HSE06 ΔSCF on r2SCAN+rVV10 geometries run on (-111)-oriented monoclinic ZrO2 after surface hydroxylation (4.5 × 10¹⁴ OH/cm² in bridging sites), surface Zr atom (bonded to 6 O, and to O of the adsorbate; 1.8 Å below the adsorbate-free surface's top heavy atom; one of 2 alike) beside reacted HCOOH (split into CHO2 (on Zr) and H (on O)), at a coverage of 0.75/nm² (remark: its lab check passed, but had no case like this; other products may be lower; less sure for a transition metal in a compound) finished: Zr 3d5/2 core-level shift with respect to the substrate line = 0.14 eV